DFT results

At the HSE06 level, K3Br2ClF6 [C2/m, monoclinic] shows a mixing energy relative to KClF2 and KBrF2 in the R-3m structure of 0.737 meV per atom.